Calculated properties

Compound  Space group  Method  Interband contribution to ε2 at 3 eV  Interband contribution to ε2 at 5 eV
HfNb2In  P4/mmm  r2SCAN  17  8.3